a polar o-phase (Pca21) Hf0.5Zr0.5O2 (101) film with 6 layers of metal ions and vacuum on both sides (polar axis c, Hf and Zr in alternate planes, 1×2 cell, with 1 × (O²⁻ added on the positive face and O²⁻ taken off on the negative face) per 74 Å² cell) was studied in one-shot HSE06 on r2SCAN+rVV10 orbitals and geometries (remark: not checked against measurements; the k-mesh can miss a band edge), where its bulk-based EA of the positively polarized surface equals 2.13 eV and its χ (bulk CBM, P⁻ surface) equals 1.55 eV.

Within one-shot HSE06 on r2SCAN+rVV10 orbitals and geometries, a vacuum-separated HfO2 (010) slab containing 6 cation layers and constructed from the monoclinic structure (space group P21/c) (with 2 H2O taken up on each face per 26 Å² cell) (remark: not checked against measurements; sensitive to the arrangement of H; the k-mesh can miss a band edge) is found to have a depth of the bulk conduction band minimum below the mean vacuum level of the two faces of 0.94 eV.

a vacuum-separated ZrO2 (001) slab containing 6 cation layers and constructed from the monoclinic structure (space group P21/c) (1×2 cell, bare) was studied in r2SCAN+rVV10 (remark: not checked against measurements; the k-mesh can miss a band edge), where its depth of the bulk conduction band minimum below the mean vacuum level of the two faces equals 3.77 eV.